4H-carborundum, silver at an interstitial site (Agᵢ), 4H polytype, charge 0, spin 1/2, about Cs symmetry, nucleus: C with 3 Si at 1.77 to 1.85 Å and 1 Ag at 2.00 Å, 3.34 Å from the atom with the most spin by r2SCAN on HSE06 geometries (remark: this charge is never the stable one; in a test radical the isotropic part was over 25% off the all-electron value) => isotropic ¹³C hyperfine coupling a 9.31 MHz, axial ¹³C hyperfine coupling b (A∥ = a + 2b) 6.22 MHz
cyclo[CH₂CH₂CH₂CH₂CHCH]* → cyclo[CH₂CH₂CH₂CHCHCH]* + H* on the Si-terminated hexagonal MoSi₂(101̄1) surface by harmonic transition-state theory on RPBE//rev-vdW-DF2 => log10 of the forward rate constant in s⁻¹ (200 °C) -4.1, log10 of the forward rate constant in s⁻¹ (300 °C) -1.1, log10 of the forward rate constant in s⁻¹ (400 °C) 1.0, log10 of the backward rate constant in s⁻¹ (300 °C, per site at unit coverages) 3.4, log10 of the reaction probability per collision from the gas (300 °C) -15.2
bare (100) facet of TiN, band of the Mo-O stretch of O bonded to Mo and Ti (the higher in wavenumber of 2 such; one mode per cell) at the reacting site after the step MoO2Cl2 → MoO2Cl* + Cl*, 1.2 nm² surface cell by GGA-PBEsol (remark: not checked against measurements; the product may have lower forms) => infrared intensity (per cell, field normal to the surface) 13 km/mol
IrCl adsorbed on Al/Ir-terminated IrAl(110) precovered with 4.9 I per nm², 1.02 nm² cell by rev-vdW-DF2 (remark: this method missed its lab check on clean surfaces) => formation energy (against Ir(s), HCl(g) and H2(g)) 0.05 eV, change in adsorption energy from the clean surface (positive if weaker) -0.08 eV
C-type yttrium(III) oxide, cobalt-on-yttrium substitution (CoY), Y sublattice position coordinated by 6 O atoms, mean separation 2.28 Å, total spin magnetization 3 μB (charge state +1), 4 μB (charge state 0), metastable state of the +1 defect by DD-r2SCAN + one-dimensional multiphonon theory with HSE06 coupling (remark: the same atoms are lower as another defect; the host also self-traps holes; from an extrapolated curve; near or past the s-wave limit, so it only shows fast capture; such values missed their lab check badly, and real capture can be far faster) => direct multiphonon capture cross-section at 300 K (hole capture at charge 0) 1.5e-14 cm²
non-crystalline In₂O₃, O atom (bonded to 4 In; 3.64 Å from the defect) at an O vacancy (charge +2; the missing O was bonded to 3 In; nearest metals In at 2.3 Å, In at 2.4 Å, In at 3.3 Å, In at 3.4 Å and In at 4.0 Å) by r²SCAN (remark: not checked against measurements; a learned potential made the glass; includes a lasting rearrangement of the glass; without the cell's charged background, about 0.2 eV higher per unit of positive charge; with the core hole its sign may differ) => initial-state O 1s binding-energy shift (relative to its element's mean in the defect-free film) 0.28 eV, initial-state O 1s binding-energy shift (relative to the same atom without the defect) 0.04 eV
amorphous ternary oxide containing indium and gallium in a mole ratio of 1 to 5, O atom (bonded to 1 In and 2 Ga at 1.85 to 2.18 Å), melt-quench model no. 6, without defects by HSE06 on r2SCAN geometries (remark: such values missed their lab check; a learned potential made the glass) => quadrupole coupling C_Q of ¹⁷O 5.54 MHz
alpha-quartz SiO2 (P3221), C on Si's site next to F on O's site, net spin 0 μB at charge +1 and 1 μB at charge 0, in a metastable form at charge 0 by DD-r2SCAN (remark: such values missed their lab check) => vertical emission energy if radiative (electron capture at charge +1) 1.68 eV, vertical photoionization energy (electron release from charge 0) 6.65 eV, vertical emission energy if radiative (hole capture at charge 0) 3.93 eV, vertical photoionization energy (hole release from charge +1) 8.90 eV
amorphous In-Ga oxide (In:Ga = 3:1), O atom (neighbours Ga at 1.87 Å (which has 4 O), Ga at 1.92 Å (4 O), In at 2.33 Å (6 O), In at 2.34 Å (5 O); 2.58 Å from the defect) at an O vacancy (charge +2; the missing O was bonded to 2 In and 2 Ga; nearest metals Ga at 2.2 Å, Ga at 2.3 Å, In at 2.3 Å, In at 2.4 Å and Ga at 3.6 Å) by r2SCAN ΔSCF (remark: not checked against measurements; a learned potential made the glass; without the cell's charged background, about 0.2 eV higher per unit of positive charge) => core-level O 1s binding-energy shift (relative to its element's mean in the defect-free film) 0.92 eV
fluorinated wurtzite ZnO(101̄0) with 11.9 F per nm², surface O atom (bonded to 2 Zn, and to Al of the adsorbate; 1.5 Å below the adsorbate-free surface's top heavy atom) beside reacted AlMe2Cl (split into C2H6Al (on F, O and Zn) and Cl (on Zn)), surface coverage 0.75 nm⁻² by HSE06 ΔSCF on r2SCAN+rVV10 geometries (remark: its lab check passed, but had no case like this; the surface is metastable, as it has a lower form; other products may be lower) => core-level O 1s binding energy (from the vacuum level of the adsorbate-free surface, calibrated to one measured line) 537.37 eV, core-level O 1s binding-energy shift (relative to the substrate's own line) 0.13 eV
TS3 for Si–N cleavage in SiF₃-N(SiH₃)₂ (Si3N4 cluster model) by HF in water, 4 further explicit waters, etchant at 1 mol/L, associative path; at this point: Si-O forms by ωB97M-V/SMD//B3LYP-D4 => Si-N Wiberg bond order (bond to the leaving group) 0.47, intrinsic atomic orbital charge on the central Si 2.04 e, intrinsic atomic orbital charge on the leaving N -1.11 e, Si-O Wiberg bond order (forming bond) 0.05
dissociation of adsorbed CH₃CH(CH₃)OH into adsorbed CH₃CH(CH₂)OH and H on C₆H₆-precovered Mo(110) (1.7 C₆H₆ per nm²), supercell area of 1.75 nm² by r2SCAN+rVV10//rev-vdW-DF2 (remark: the same calculation in rev-vdW-DF2 missed its lab check on clean surfaces' barriers; the clean surface's cell may differ in width) => energy of the transition state less that on the clean surface, both relative to the gas 0.54 eV
Mg-Hf co-doped h-BN-like AlN (16.7% Mg, 16.7% Hf of cation sites), constrained to be planar, epitaxial constraint: wurtzite-phase (0001), biaxial strain +2%, single quasirandom configuration, Al₃₂Mg₈Hf₈N₄₈ by GGA-PBEsol (remark: the same calculation in HSE06 missed its lab check) => computed band gap (counting any defect levels) 0.91 eV
oxygen-doped Si₃Ge (P-4m2) containing 7.5×10²⁰ cm⁻³ of substitutional O_Ge (6.25% of that sublattice), ordered alloy, periodic array of neutral dopants, at the undoped r2SCAN lattice, site symmetry mm2, no spin-orbit coupling by LAK on r2SCAN geometries (remark: not checked against measurements) => shift on doping of the lowest level into which the valence band edge splits -0.173 eV, spectral weight of the lowest level into which the valence band edge splits 74 %, shift on doping of the second-lowest level into which the valence band edge splits 0.776 eV, spectral weight of the second-lowest level into which the valence band edge splits 17 %
GaSb (gallium(III) antimonide), antimony antisite on the gallium site (SbGa), total magnetic moment 0 μB for q = +2 and 1 μB for q = +1 by HISS (remark: such barriers missed their lab check, and real ones can be far lower) => Marcus capture barrier (electron capture at charge +2) 0.55 eV, classical capture barrier from the configuration-coordinate curves (hole capture at charge +1) 0.47 eV, Marcus capture barrier (hole capture at charge +1) 0.45 eV
Zn-substituted BAs (F-43m, 1.56% Zn occupancy on the B site, 5.7×10²⁰ cm⁻³), periodic dopants in the neutral charge state, lattice vectors of the r2SCAN-relaxed undoped host, spin-orbit effects omitted by TASK on r2SCAN geometries (remark: not checked against measurements) => shift of the valence band edge on doping (aligned at the host's cores) 0.165 eV, spectral weight kept by the valence band edge 86 %, share of the valence band edge on Zn 4.1 %, shift of the conduction band edge on doping (aligned at the host's cores) 0.039 eV, spectral weight kept by the conduction band edge 98 %, share of the conduction band edge on Zn 0.6 %
amorphous indium gallium zinc oxide with an atomic ratio of In:Ga:Zn = 1:4:1, O atom (bonded to 2 Ga and 1 Zn; 3.72 Å from the defect) at interstitial H (charge -1; as H on metal; nearest metals In at 1.9 Å, Ga at 1.9 Å, Zn at 2.6 Å, Ga at 2.8 Å and Zn at 3.1 Å) by r²SCAN (remark: not checked against measurements; a learned potential made the glass; usually not the lowest form at this charge; includes a lasting rearrangement of the glass; without the cell's charged background, about 0.2 eV higher per unit of positive charge; with the core hole its sign may differ) => initial-state O 1s binding-energy shift (relative to its element's mean in the defect-free film) -0.06 eV, initial-state O 1s binding-energy shift (relative to the same atom without the defect) -0.08 eV
amorphous indium gallium zinc oxide with an atomic ratio of In:Ga:Zn = 10:1:1, O atom (bonded to 3 In and 1 Ga at 1.94 to 2.29 Å), melt-quench model no. 5, without defects by r²SCAN (remark: such values missed their lab check; a learned potential made the glass) => quadrupole coupling C_Q of ¹⁷O 4.88 MHz, field-gradient asymmetry η 0.23
the reaction SiI4* → SiI3* + I* on Si-terminated ZrSi2(021) (axes c < a < b) by harmonic transition-state theory on rev-vdW-DF2 (remark: this method missed its lab check on barriers; it probably has a faster way to split) => log10 of the forward rate constant in s⁻¹ (200 °C) 10.8, log10 of the forward rate constant in s⁻¹ (300 °C) 11.1, log10 of the forward rate constant in s⁻¹ (400 °C) 11.4, log10 of the backward rate constant in s⁻¹ (300 °C, per site at unit coverages) 0.9
Y₃Al₅O₁₂ garnet, rhodium-on-yttrium substitution (RhY) by DD-RSH-CAM (remark: a further charge may be stable) => highest stable charge 2 e
tetragonal P42/nmc Hf₀.₅Zr₀.₅O₂ with Al and Ta substituting 6.25% and 6.25% of the cations, respectively, epitaxially strained to the (001) plane of the polar phase at +2% biaxial strain, in its own lowest-energy orientation, single Hf₁₄Zr₁₄Al₂Ta₂O₆₄ SQS by GGA-PBEsol (remark: the same calculation in r2SCAN+rVV10 missed its lab check; the tetragonal cell is distorted, and is tetragonal only on average) => energy relative to the monoclinic film 85.0 meV per formula unit
amorphous ternary oxide containing indium and zinc in a mole ratio of 1 to 5, O atom (bonded to 5 Zn; to 4 Zn without the defect; 3.93 Å from the defect) at interstitial H (charge +1; as a hydroxyl; nearest metals Zn at 2.2 Å, Zn at 2.3 Å, Zn at 2.4 Å, Zn at 2.5 Å and Zn at 2.6 Å) by LAK on r2SCAN geometries (remark: such values missed their lab check; a learned potential made the glass) => quadrupole coupling C_Q of ¹⁷O 3.08 MHz
dissociation of adsorbed Hf(NH)Cl₂ into adsorbed Hf(NH)Cl and Cl on the Hf/N-terminated HfN(100) surface by RPBE//rev-vdW-DF2 => activation barrier from the adsorbed reactant 0.50 eV
bare tetragonal SrTiO3(001), TiO2-ended, ordered monolayer of the alcohol C10H5F17O (R-OH → RO* + H*, R = 1H,1H,2H,2H-perfluorodecyl, H* on a surface anion) by r2SCAN+rVV10 on rev-vdW-DF2 geometries (remark: this kind of calculation missed its lab check) => packing density with the lowest energy per molecule (out of 1.65, 2.2 and 3.3) 1.65 molecules/nm²
gas-phase dissociation CoCp(vtms)⁺ → CoCp⁺ + SiMe3(vinyl), vtms: vinyltrimethylsilane by ωB97M-V//ωB97X-D3(BJ) (remark: not checked against measurements; a ground state's spin is unsure) => dissociation energy at 0 K 2.15 eV
homogeneous gas reaction in which RhCl(PF₃) oxidatively adds PH₃ to afford RhH(PH₂)Cl(PF₃) by ωB97M-V//ωB97X-D3(BJ) (remark: this method missed its lab check on transition metals' reaction enthalpies; a species has a lower, rearranged form) => reaction enthalpy at 298 K -127.0 kJ/mol, Gibbs energy of reaction at 100 °C and 1 bar -69.1 kJ/mol, Gibbs energy of reaction at 200 °C and 1 bar -53.6 kJ/mol, Gibbs energy of reaction at 300 °C and 1 bar -38.3 kJ/mol, Gibbs energy of reaction at 400 °C and 1 bar -23.2 kJ/mol
BiSbTe₃ (P2/m), lithium-on-bismuth substitution (LiBi), chemically ordered alloy, growth conditions giving the lowest formation energy, Δμ(Li) = -1.77 eV, Δμ(Bi) = -0.67 eV with respect to elemental Li and Bi by r2SCAN+rVV10 with HSE06 band edges + a hydrogenic model with r2SCAN's band mass (remark: an unsure finite-size correction; not checked against measurements) => formation energy with Fermi level at valence band top (charge 0) 0.56 eV, formation energy with Fermi level at valence band top (charge -1) 0.56 eV
HfB₂ (hafnium diboride) (P6/mmm), Hᵢ diffusion, slowest axis [001], without tunneling correction by r2SCAN + harmonic transition-state theory (remark: not checked against measurements) => log10 of the diffusivity in m²/s (100 °C) -23.8, log10 of the diffusivity in m²/s (400 °C) -15.7, log10 of the diffusivity in m²/s (800 °C) -12.0, activation energy of diffusion (Arrhenius slope at 400 °C) 1.34 eV, log10 of the diffusion prefactor D0 in m²/s (400 °C) -5.7
third intermediate in the aqueous cleavage of the Si-O bond of Si(OSiH3)F2-OSiH3 (a cluster model of SiO2) by acid hydrolysis with H3O⁺, 1 further explicit water, etchant at 1 mol/L, associative path; at this point: adduct by B3LYP-D4/C-PCM => Si-O distance (bond to the leaving group) 1.611 Å
glassy MgSiO₃, one H2O molecule, most stable site in a single supercell, center 2.4 Å from the nearest unperturbed host atom, shortest guest–host distance d(H–O) = 1.79 Å by r2SCAN+rVV10 (remark: not checked against measurements; a learned potential made the glass; for the intact gas, which may also react with the glass) => solution energy (from the free gas, negative if bound) -0.91 eV, zero-point correction to the solution energy 0.14 eV
2×2 Ga adatom structure of clean GaN(0001̄), neutral Y atom on Ga's site, 1.05 nm² supercell by r2SCAN+rVV10 => Bader charge of the Y atom (in an adatom's place) 1.97 e, Bader charge of the Y atom (in the second atomic layer) 2.10 e, Bader charge of the Y atom (in the fourth atomic layer) 2.00 e, Bader charge of the Y atom (in the sixth atomic layer) 2.00 e
initially bare NiSi(010), in the setting Pnma, whose b is the shortest axis, after adsorbing 28.3 F per nm², 1.13 nm² cell by r2SCAN+rVV10 (remark: a rebuilt layer, which a real surface needn't reach; from a provisional projection; the starting surface has a lower form) => mean ICOHP of the intact back bonds to Ni before the modification (surface Si bonded to 3 F of the added atoms) -1.87 eV, mean ICOHP of the intact back bonds to Ni after the modification (surface Si bonded to 3 F of the added atoms) -1.87 eV